Calculated properties

At the DFT-r2SCAN level, the Sr5Al6O14 (110) surface in Cmc2_1 shows a surface energy of 1.20 J/m2.
At the DFT-r2SCAN level, the (10-10) surface plane of chromium gallium carbide (Cr2GaC) in P6_3/mmc shows a surface energy of 1.87 J/m2.
According to DFT-r2SCAN, the IrPt4 (0001) surface in R-3m has a surface energy of 1.52 J/m2.
According to DFT-r2SCAN, the (103) surface of CaPdAlSi2 in I-4m2 has a surface energy of 1.06 J/m2.
At the r2SCAN+rVV10 level, the W5N6 (10-13) surface in P6_3/mcm shows a surface energy of 3.17 J/m2.
At the DFT-r2SCAN level, the (001) surface of LaTi2N2 in Immm shows a surface energy of 1.16 J/m2.
According to DFT-r2SCAN, the ordered Mg0.5Hg0.5Se (110) surface in I-42d has a surface energy of 0.35 J/m2.
According to DFT-r2SCAN, the orthorhombic ruthenium ditelluride (110) surface has a surface energy of 1.15 J/m2.
At the DFT-r2SCAN level, the PuPd8 (101) surface in I4/mmm shows a surface energy of 1.63 J/m2.
At the r2SCAN+rVV10 level, the spinel mercury thioindate (100) surface (remark: may be polar) shows a surface energy of 0.66 J/m2.
At the DFT-r2SCAN level, the Cu6ZnFe2Si3S12 (100) surface in I-4 shows a surface energy of 0.79 J/m2.
At the r2SCAN+rVV10 level, the (130) surface of In2Te2S in Imm2 shows a surface energy of 0.41 J/m2.